Simulation summary

| compound | symmetry | functional | result |
|---|---|---|---|
| K2LiMnAs2 | Ibam, No. 72 | r2SCAN + spin-orbit coupling | orbital magnetic moment of manganese with spins along the b axis 0.025 μB; orbital magnetic moment of arsenic with spins along the b axis 0.015 μB; orbital magnetic moment of manganese with spins along c 0.018 μB; orbital magnetic moment of arsenic with spins along c 0.015 μB |
| FrGdSe2 | R-3m, No. 166 | r2SCAN + spin-orbit coupling | mL(Gd) with the spin axis along [0.18 0.35 1] 0.020 μB; orbital moment of Gd for a-axis magnetisation 0.018 μB |
| V2RuRh3 | P2/m, No. 10 | r2SCAN + spin-orbit coupling | mL(V) with the spin axis along [−0.05 0 1] -0.007 μB |
| Zr6MnGa2 | P-62m | r2SCAN + spin-orbit coupling | orbital moment of Mn for a-axis magnetisation -0.003 μB; orbital magnetic moment of manganese with spins along c -0.006 μB |